Computed values

At the r²SCAN+rVV10 level, the reaction Si-C + HF → Si-F + H-C of one molecule with one Si-C bond in amorphous Si36N22C28H54 (SiCN:H, [H] = 39 at.%) (before the molecule arrives at one representative 1.89 Å Si–C bond, attacked Si coordinated by 3 N and 1 C, leaving C by 2 H and 2 Si at 107°, 110° and 115° to that bond) (remark: the glass is a bond-switching model) shows a net Bader charge of the silicon atom under attack of 3.00 e and an atoms-in-molecules (AIM) net charge of the leaving carbon of -1.45 e.
According to r²SCAN+rVV10, the reaction Si-O + HF → Si-F + H-O of one molecule with one Si-O bond in densified amorphous SiO2 (at one 1.65 Å bond picked for a low transition state, with the attacked Si bonded to 4 O, and the leaving O to 2 Si at an angle of 124° to the bond, before the molecule comes) (remark: the glass is a bond-switching model) has a net Bader charge of the silicon atom under attack of 3.25 e and an atoms-in-molecules (AIM) net charge of the leaving oxygen of -1.63 e.